Simulation summary

vacancy-compensated Gd-doped ZrO<sub>2</sub> (monoclinic, P21/c) with 6.25% Gd on cation sites and 1.56% vacancies on O sites, in-plane cell vectors of the polar phase's (001) plane scaled by -1% biaxial strain, own orientation of lowest energy, one special quasi-random Zr<sub>30</sub>Gd<sub>2</sub>O<sub>63</sub> cell / r2SCAN+rVV10 / average Bader charge of Gd 2.19 e / average Bader charge of Zr 2.67 e / average Bader charge of O -1.34 e
Gd-doped polar orthorhombic Hf<sub>0.5</sub>Zr<sub>0.5</sub>O<sub>2</sub> (Pca2₁) with Gd on 6.25% of cation sites and charge-compensating vacancies on 1.56% of O sites, (001) film, 0% epitaxial strain, one Hf<sub>15</sub>Zr<sub>15</sub>Gd<sub>2</sub>O<sub>63</sub> SQS supercell / r2SCAN+rVV10 / average Bader charge of Gd 2.20 e / average Bader charge of Hf 2.73 e / average Bader charge of Zr 2.69 e / average Bader charge of O -1.36 e